DFT results

hybrid DFT (HSE06) gives an Al–Ni defect pair (Al_{Si}–Ni_{i}) in diamond cubic Si (charge 0, spin 1/2, about Cs symmetry, nucleus: Si with 4 Si at 2.34 to 2.36 Å, 4.48 Å from the atom with the most spin, mean of 2 alike) (remark: rough, as it's sensitive to the k-mesh; the isotropic part lacks core polarization) a ²⁹Si principal hyperfine coupling constant (smallest in magnitude) of -4.50 MHz, a ²⁹Si hyperfine parameter A_2 (principal values ordered by magnitude) of -5.22 MHz and a ²⁹Si A-tensor eigenvalue of greatest magnitude of -10.4 MHz.